Computed values

- Si(111), with one H on each top Si atom, etch step (*Si)3Si• + CF3I(g) → (*Si)3SiI + CF3(g) (the dangling bond taking I from CF3I), 1.15 nm² cell: r²SCAN+rVV10 (remark: its k-points omit Γ, so the gap may be too wide) position of the slab's lowest empty electronic level after the step and loss of any gaseous product (vacuum level set to zero) -3.79 eV
- (101)-oriented α-cristobalite SiO2 with 4.9 single surface silanol groups per square nanometer, etch step (*O)2ZrF2 + HF(g) + H2O(g) → (*O)ZrF3···*OH + H2O(g) (HF adding across the Zr-O back bond, with H2O as the proton's relay; once the site has reacted with 1 HF; Zr in place of the reacting Si atom; the site also has a dative bond to *OH), in-plane cell area of 1.63 nm²: HSE06-D3(BJ)//r²SCAN+rVV10 position of the slab's lowest empty electronic level after the step and loss of any gaseous product (vacuum level set to zero) -1.77 eV